Crystal & Space group & Method & Re ε$_{r}$ at 633 nm wavelength & Imaginary part of the dielectric constant at a wavelength of 633 nm \\
\hline
tetragonal MgPd$_{4}$Zn$_{2}$Sn & P4/mmm & r²SCAN & -7.6 & 4.9 \\
orthorhombic ScIrGa$_{2}$ & Cmcm & r²SCAN & -4.4 & 17 \\
tetragonal MgCo$_{4}$Zn$_{8}$ & I4/mmm & r²SCAN & -1.1 & 19 \\
orthorhombic Sr$_{2}$RhAuAl$_{4}$ & Amm2 & r²SCAN & -5.2 & 10 \\
orthorhombic CaCuZn & Pmma & r²SCAN & -12 & 6.1 \\
tetragonal SrPt$_{2}$Zn$_{2}$ & I4/mmm & r²SCAN & -7.5 & 19 \\
La2MgIr3Ge4 & P-4m2 & r²SCAN & -2.3 & 11 \\
monoclinic Sc$_{2}$AgGa$_{2}$ & C2/m & r²SCAN & -1.5 & 14 \\